Compound, Case, Functional, Remark, (0/-2) charge transition level above the VBM of 4H-SiC [eV]
interstitial oxygen close to the interface of SiO2 with the (11-20) face of 4H-SiC, "within amorphous SiO2, 0.6 Å off interface 1, attached to 2 Si in charge state q = +2, to 2 Si in charge state q = -2", r2SCAN, one site in one model; its rebonding leaves an atom further out short of a bond; the defect moves or rebonds away from this site; not converged with the cell's size; its depth differs with its charge; the same calculation in HSE06 missed its lab check, 1.93